According to HSE12, rhombohedral As2Te3 ((0001) plane strained biaxially by +2.25%, remaining dimensions unchanged) has a calculated VBM–CBM gap of 0.50 eV. Experimentally, unstrained As2Te3 (monoclinic, C2/m) has a band gap of 1.0 eV (0 K).

According to HSE06, orthorhombic IrCo5Mo2 in #38 has a calculated VBM–CBM gap of 0.00 eV.

At the rVV10 level, monoclinic C12H16CdN2O8 in #12 (external pressure of 3 GPa) shows a calculated VBM–CBM gap of 2.96 eV.

According to B3LYP, orthorhombic AcLaBa2O4Br2 in #38 (cell parameters taken from Ba2LaAcO4I2) has a calculated VBM–CBM gap of 4.64 eV.

At the r2SCAN level, tetragonal Au2Ti in #139 shows a calculated VBM–CBM gap of 0.00 eV.

At the LDA level, monoclinic Nb2PtSe6 in #12 (external pressure of 3 GPa) shows a calculated VBM–CBM gap of 0.00 eV.

According to r2SCAN, monoclinic CdCu2SiS2Se2 in #5 (+2.25% [100]/[010] shear strain) has a calculated VBM–CBM gap of 1.06 eV.

According to HSE06, RhNi3Ag2 in Amm2 has a calculated VBM–CBM gap of 0.00 eV.